Simulation summary

Calculations on Al8Se5S3 (No. 156) with PBE+D3(BJ) yield a hole effective mass mh* harmonically averaged over directions of 0.499 m_e.
Calculations on MgSnO2 (P4mm) with PBE+D3(BJ) (remark: doubtful) yield a hole effective mass mh* harmonically averaged over directions of 1.690 m_e.
With LDA, we obtain for In2Al3As4Sb (Cm) (on the lattice of Ga2Al3As4Sb) a hole effective mass mh* harmonically averaged over directions of 0.172 m_e.
With vdW-DF-cx, we obtain for GaAlB2N4 (No. 38) (+2% uniaxial strain along [100]) a hole effective mass mh* harmonically averaged over directions of 0.677 m_e, an E(ε) − E(0) of 4.780 meV atom⁻¹ and a σ_uniaxial (tensile > 0) of 8.968 GPa.